Simulation summary

1. (NH2 + H)/Si(100)-(2×1) with one pair on every dimer and all pairs oriented alike along the row, gain peak (mostly the Si-H stretch of SiH bonded to three Si; the lower in wavenumber of 2 such) in the infrared difference spectrum (after less before, reacting groups only, field normal to the surface, 20 cm-1 line width) of the step N-H* + MoO2Cl2 → N-MoO2Cl* + HCl, lateral cell size 1.2 nm²: r²SCAN+rVV10 (remark: not checked against measurements; this method's intensities are noisy on Si and Ge, and weak ones by twofold or more; the product may have lower forms) infrared intensity per cell of a single line as high as the gain peak 12 km/mol